Calculated properties

Cr3Fe3Ga2 in Amm2, #38 by SevenNet-l3i5 (machine-learned potential) (remark: doubtful: it relaxed to a cell whose proportions differ from the given one's by over 8%) => formation enthalpy 0.0 eV per atom
ordered Ge0.5Si0.5O2 in C222_1, #20 by DFT (PBE) => formation enthalpy -2.2 eV per atom
CrGa4 in Immm, #71 by WC (remark: not the ground state; doubtful: it includes the strain energy of another functional's geometry) => formation enthalpy 0.2 eV per atom
In3AlN4 in P3m1 by PW91 (remark: doubtful: it includes the strain energy of another functional's geometry) => formation enthalpy -0.2 eV per atom
ordered Ta0.5Nb0.5P in C2/m, #12 by DFT-LDA => formation enthalpy -0.7 eV per atom
Ru2CoPtSi8 in R-3m, #166 by DFT (PBE) => formation enthalpy -0.4 eV per atom
Mg2Cu3O5 in Imm2, #44 by DFT-LDA => formation enthalpy -1.4 eV per atom
ordered Cd0.8Hg0.2Se in Cm, #8 by DFT-LDA (remark: doubtful: it includes the strain energy of another functional's geometry) => formation enthalpy -0.5 eV per atom
Ta2Si4C5 in R-3m, #166 by r2SCAN meta-GGA (remark: doubtful: it includes the strain energy of another functional's geometry) => formation enthalpy -0.1 eV per atom
In2ScTiO6 in I4/m, #87 by r2SCAN meta-GGA (remark: doubtful: it includes the strain energy of another functional's geometry) => formation enthalpy -2.4 eV per atom
HfMoN2 in P-6m2 by DFT (PBEsol) (remark: doubtful: it includes the strain energy of another functional's geometry) => formation enthalpy -1.2 eV per atom
RuCo in Pm-3m, #221 by DFT (PBE) (remark: doubtful: it includes the strain energy of another functional's geometry) => formation enthalpy 0.4 eV per atom
Eu4IrCd in F-43m, #216 by PBE+U => formation enthalpy -0.3 eV per atom
LiAuTe in Fddd, #70 by MACE-MPA-0 (machine-learned potential) => formation enthalpy -0.5 eV per atom
WSnSi in Cm by revTPSS (remark: doubtful: it includes the strain energy of another functional's geometry) => formation enthalpy 0.0 eV per atom
In2PSb in R3m by DFT (PBEsol) => formation enthalpy -0.1 eV per atom
K2TiMoO6 in Amm2, #38 by DFT (PBE) (remark: doubtful: it includes the strain energy of another functional's geometry) => formation enthalpy -2.5 eV per atom
In3PAs2 in P3m1, #156 by PET-OMAD-S (machine-learned potential) => formation enthalpy -0.2 eV per atom
high quartz (SiO2) by DFT (PBE) (remark: doubtful: it includes the strain energy of another functional's geometry) => formation enthalpy -2.8 eV per atom [experiment: SiO2 (phase not stated): formation enthalpy -910.7 kJ/mol (298 K)]
CaAl2ZrO6 in R32, #155 by MACE-MPA-0+D3(BJ) (machine-learned potential) => formation enthalpy -3.3 eV per atom
Mg5Co9P7 in P-6 by DFT (PBE) (remark: doubtful: the cell isn't fully relaxed) => formation enthalpy -0.4 eV per atom
SrLa2Sn3O9 in P-3m1, #164 by DFT (PBEsol) => formation enthalpy -2.2 eV per atom
InB3N4 in P-6m2, #187 by DFT-LDA (remark: doubtful: it includes the strain energy of another functional's geometry) => formation enthalpy 0.4 eV per atom
PbSrHf2O6 in P4/mmm, #123 by r2SCAN meta-GGA (remark: doubtful: it includes the strain energy of another functional's geometry) => formation enthalpy -3.3 eV per atom
SrAl2HfO6 in R32, #155 by rSCAN (remark: doubtful: it includes the strain energy of another functional's geometry) => formation enthalpy -3.4 eV per atom
ordered Cd0.5Mg0.5F2 in Cmmm, #65 by PET-MAD-S 1.6 (machine-learned potential) => formation enthalpy -3.1 eV per atom
TiTaRu2 in P4/mmm, #123 by DFT (PBE) => formation enthalpy -0.5 eV per atom
CdHgMn2S4 in P3m1, #156 by DFT (PBEsol) (remark: not the ground state) => formation enthalpy -0.4 eV per atom
WNbS2Se2 in P3m1, #156 by vdW-DF2 (remark: doubtful: it includes the strain energy of another functional's geometry) => formation enthalpy -0.7 eV per atom
TaNbMoC3 in Imm2 by PET-OMat-S (machine-learned potential) => formation enthalpy -0.4 eV per atom
Al3B5As8 in P3m1, #156 by r²SCAN+D3(BJ) => formation enthalpy 0.2 eV per atom
1T-TiSe2 in P-3m1, #164 by PET-OMAD-S (machine-learned potential) (remark: doubtful: it includes the strain energy of another functional's geometry) => formation enthalpy -1.1 eV per atom